[rev-vdW-DF2] the reaction AlH(CH3)2* → AlH(CH3)* + CH3* on Al/Ni-terminated NiAl(110) precovered with 8.5 CO per nm², 0.94 nm² cell (remark: this method missed its lab check on clean surfaces' barriers; it binds differently on the clean surface): coverage-induced shift of the transition-state energy from its clean-surface value, both relative to the gas phase = 1.04 eV